At the ωB97M-V//r2SCAN+rVV10 level, the etch step (*O)3Si(OH) + HF(g) + H2O(g) → (*O)2SiF(OH) + *OH + H2O(g) (HF breaking the Si-O back bond, with H2O as the proton's relay) on amorphous SiO2 with an OH coverage of 4.1 nm⁻² (initial Si site coordination: 4 O at 1.60/1.63/1.64/1.64 Å, A_cell = 1.45 nm²) (remark: r2SCAN+rVV10 missed its lab check on barriers; a better way to the gas may need less; a higher saddle may lie on the way; one patch of a glass that a learned potential made; one site of one small amorphous model; the surface is metastable, as it has a lower form) shows an overall activation barrier including product desorption (maximum energy increase from any state to a subsequent one) of 1.27 eV.
At the HSE06 on r2SCAN geometries level, an O atom (bonded to 1 In and 2 Ga; 3.52 Å from the defect) at interstitial H (charge +1; as a hydroxyl; nearest metals Ga at 2.3 Å, Zn at 2.5 Å, In at 2.6 Å, Ga at 3.0 Å and In at 3.2 Å) in In-Ga-Zn oxide (amorphous, 2:3:1 metal atomic ratio) (remark: such values missed their lab check; a learned potential made the glass) shows a NQCC C_Q for ¹⁷O of 5.28 MHz.